Calculations on cubic LAO (under +1.12% shear between [001] and [110]) with GGA-PBE (remark: without LO-TO splitting) yield a highest zone-center phonon frequency of 643 cm⁻¹.